Simulation summary

DFT-LDA predicts that a two-dimensional (2D) nanosheet of Sn2Pb2S3Te (remark: doubtful) has an ionization potential (IP) of 3.48 eV.
DFT (PBEsol) predicts that Sr2HfRuO6 (space group I4/m) (+2% biaxial strain in the (100) plane) has a density of states within about 0.2 eV of the Fermi energy of 0.275 states/eV per atom, a spin polarisation of the electronic states near the Fermi level of -94.49 %, a maximum local spin moment of 1.384 μ_B, a strain energy Es of 9.582 meV/atom and a mean biaxial stress (tension positive) of 6.125 GPa.
MACE-MPA-0 (machine-learned potential) predicts that In2GaAlO6 (space group Cm) has an E_form of -2.05 eV atom⁻¹.
DFT (PBEsol) gives M'-YTaO4 (space group P2/c) (+1% biaxial strain in the (100) plane, other dimensions held) (remark: doubtful) a conduction-band effective mass of 1.76 mₑ.
r2SCAN meta-GGA gives HfWGe2Si2 (space group C2, #5) a Hf-site bond length averaged over the 14 nearest neighbours of 2.950 Å.
revPBE gives TaIrCo2 (space group P4/mmm, #123) a density of states within about 0.2 eV of the Fermi energy of 0.835 states/eV per atom and an average Fermi velocity of 2.983 10⁵ m/s.
DFT (PBEsol) predicts that RbLaSn2O6 (space group I-42m) has a theoretical minimum vertical band gap of 1.515 eV.
optB88-vdW gives WNbTe4 (space group P21/m) a density of states within about 0.4 eV of the Fermi energy of 0.514 states/eV per atom.
DFT (PBE) predicts that AuCuCd4Sn4 (space group C2, #5) has an E_form of 0.00 eV atom⁻¹.
MACE-MPA-0 (machine-learned potential) gives VSi (space group Amm2) (-0.5% uniaxial strain along [001]) (remark: doubtful: it relaxed to a cell whose proportions differ from the given one's by over 8%) a cell volume per atom of 12.9 Å³/atom.
PBE+D3+U predicts that CdZnS2 (space group P3m1, #156) has a direction-averaged hole mass mh (harmonic mean) of 0.503 mₑ.
Measurements on HfSiO4 (amorphous) find a band gap of 6.0 eV. r2SCAN meta-GGA predicts that HfSiO4 (space group C2, #5) has a theoretical bandgap of 5.30 eV.
DFT (PBE) predicts that tetragonal WSi2 (space group I4/mmm, #139) (-0.8% isotropic strain within the (001) plane) has a density of states within about 0.2 eV of the Fermi energy of 0.092 states/eV per atom, a strain energy Es of 2.824 meV/atom and a mean biaxial stress (tension positive) of -4.156 GPa.
vdW-DF-C09 predicts that Heusler TaCo2Sn has an E_form of -0.14 eV atom⁻¹.
r2SCAN meta-GGA predicts that Pt2Cu3 (space group P-3m1, #164) has a cell volume per atom of 15.0 Å³/atom.
DFT-LDA predicts that a two-dimensional (2D) nanosheet of MnPS3 has an E_form of -0.39 eV atom⁻¹.